Calculated properties

| Crystal | Symmetry | System | Method | Result | experiment |
|---|---|---|---|---|---|
| silicon carbide | P6$_{3}$, #173 | start: r²SCAN, carriers: holes | G₀W₀@r2SCAN, with spin-orbit coupling where it matters, at 300 K | m*$_{DOS}$ (holes, G0W0) 0.83 m_e | - |
| Ba2La2Nd2Mg3HfTa2O18 | P21/c | - | r2SCAN meta-GGA | cell volume per atom 13.1 Å³/atom | - |
| CuAl2-type Zr$_{2}$Fe | - | no spin | r2SCAN meta-GGA | ρ$_{calc}$ 7.10 g/cc; cohesive energy E$_{c}$ 5.30 eV/atom; electronic DOS g(E$_{F}$) 0.791 per eV per atom | - |
| SrHg$_{3}$Ti$_{4}$O$_{12}$ (11-20) | R-3, #148 | - | r2SCAN meta-GGA | E$_{surf}$ 1.14 J m-2 | - |
| lithium chloride | P6$_{3}$mc, #186 | - | r2SCAN, of the electrons alone, at long wavelengths | optical birefringence 0.008; real part of the refractive index 1.546 | LiCl (NaCl type, Fm-3m): refractive index = 1.662 (at 589 nm, 291 K) |
| La$_{2}$Hf$_{2}$O$_{5}$S$_{2}$ | I4/mmm, #139 | temperature: 300, mass of: Hf, mass: 91.2 | Boltzmann equation in r2SCAN, with Hf's mass set to 91.2 | wave-like tunneling fraction of the lattice thermal conductivity at 300 K from the Boltzmann transport equation in r2SCAN with the mass of one element altered 3.00 %; four-phonon scattering fraction for heat-carrying modes at 300 K from the Boltzmann transport equation with r2SCAN and an altered atomic mass for one element 5.0 %; phonon MFP at 50% κ$_{L}$ accumulation at 300 K from the r2SCAN BTE with the atomic mass of one element modified 63.6 nm; a-axis lattice thermal conductivity κ$_{lat}$ at 300 K with mass substitution on one element (r2SCAN, phonon BTE) 10.81 W/(m K); κ$_{L}$ along b at 300 K (r2SCAN, phonon BTE, modified mass for one element) 10.81 W/(m K); c-axis lattice thermal conductivity at 300 K from the Boltzmann transport equation in r2SCAN with the atomic mass of one element altered 4.94 W/(m K) | - |
| SrMgH$_{4}$ | Cmc2$_{1}$, #36 | - | r2SCAN+rVV10 | magnetic moment 0.00 μ_B/atom | - |
| Be$_{3}$CoS$_{4}$ | P3m1, #156 | - | r2SCAN meta-GGA | cell volume per atom 15.2 Å³/atom | - |
| Ge$_{4}$Te$_{3}$Se | R3m, #160 | - | HSE06 hybrid DFT | calculated smallest direct gap 0.48 eV | - |
| NbV$_{3}$O$_{4}$(PO$_{4}$)$_{4}$ | P4, #75 | - | r2SCAN+U | formation energy -2.49 eV/atom | - |
| YNi2B2C | I4/mmm | - | r2SCAN meta-GGA | ρ$_{calc}$ 6.18 g/cc; cohesive energy E$_{c}$ 6.13 eV/atom; electronic DOS g(E$_{F}$) 0.545 per eV per atom | - |
| MoNO2F5 | P1 | - | the Bethe-Salpeter equation for an X-ray absorption spectrum (on r2SCAN's bands) | σ$_{abs}$ at the first N K-edge XAS peak (BSE) 9.31 Mb | - |
| CdAlSbSe | R3m | temperature: 300 | Boltzmann equation in PET-MAD, on a structure that the potential relaxed and DFT didn't | average κ$_{L}$ at 300 K (MLIP, BTE) 7.67 W/(m K); lattice thermal conductivity along the most conductive direction at 300 K from the Boltzmann transport equation with a machine-learned potential 8.37 W/(m K); lowest directional lattice thermal conductivity at 300 K from the Boltzmann transport equation with a machine-learning interatomic potential 6.25 W/(m K); ratio of κ$_{L}$ along the most conductive direction to that along the least conductive at 300 K (Boltzmann transport, ML interatomic potential) 1.34; directionally averaged lattice thermal conductivity κ$_{L}$ of the isotopically pure crystal at 300 K from the phonon BTE with an ML potential 7.83 W/(m K); mean ratio of phonon linewidth to phonon frequency at 300 K from the Boltzmann equation with MLIP force constants 1.02 % | - |
| Hf2Ni4Cu | C2/m | - | r2SCAN meta-GGA | magnetic moment 0.00 μ_B/atom | - |
| tungsten oxytetrachloride | I4, #79 | - | r2SCAN+rVV10 | formation energy -1.44 eV/atom | formation enthalpy = -671 kJ/mol, or -1.16 eV/atom (298 K) |
| RbSbS2 | C2/c | - | HSE06 hybrid DFT | calculated bandgap energy 2.42 eV | - |